- PtSi (Pnma), unsupported Ø 0.45 nm nanowire with [100] axial orientation, made, wire stoichiometry Pt3Si3, 6 atoms in the 1D unit cell, temperature 300 K, axial current flow: r²SCAN (remark: not checked against measurements; partly reconstructed from the ideal cut) ballistic conductance (Fermi level shifted by -0.2 eV) 0.207 G₀, ballistic conductance (Fermi level shifted by -0.1 eV) 0.0054 G₀, ballistic conductance (Fermi level shifted by +0.1 eV) 0.0061 G₀, ballistic conductance (Fermi level shifted by +0.2 eV) 0.227 G₀